[HSE06 on r2SCAN geometries] Si [Fd-3m, cubic], Ti replacing Si at the 90° Lomer dislocation, Burgers vector 1/2⟨110⟩, line along ⟨110⟩, glide plane (001), core structure: 5/7 ring, one defect per 15.4 Å of line (remark: not checked against measurements; the crystal between the cell's cores is strongly sheared): thermodynamically stable defect charge state at the core, midgap Fermi level = 0.00 e, stable q (bulk site, EF − EV = Eg/2) = 0.00 e, ε(0/-1) − E_VBM in the bulk = 0.96 eV
[r2SCAN+rVV10] freestanding ZrO2 membrane with (100) faces and 6 cation layers, derived from the polar oIII polymorph (Pca2_1), polar axis c, with 2 × (O replaced by NH) on each face per 26 Å² cell (remark: not checked against measurements; sensitive to the arrangement of H; the k-mesh can miss a band edge): E_vac − E_CBM(bulk) averaged over both faces = 1.54 eV
[ωB97M-V//ωB97X-D3(BJ)] the gas-phase abstraction WCl6 + H → WCl5 + HCl (remark: this method missed its lab check on transition metals' reaction enthalpies; strong spin-orbit coupling is left out): 298 K reaction enthalpy = -240.3 kJ mol⁻¹, free enthalpy of reaction ΔrG at 100 °C and 1 bar = -263.9 kJ mol⁻¹, free enthalpy of reaction ΔrG at 200 °C and 1 bar = -269.8 kJ mol⁻¹, free enthalpy of reaction ΔrG at 300 °C and 1 bar = -275.3 kJ mol⁻¹, free enthalpy of reaction ΔrG at 400 °C and 1 bar = -280.6 kJ mol⁻¹
[PBE0-D3(BJ)//ωB97X-D3(BJ)] the gas-phase dissociative ionization e⁻ + SnMe2 → SnMe + CH3⁺ + 2 e⁻ (remark: not checked against measurements): thermochemical reaction threshold ΔE(0 K) = 12.29 eV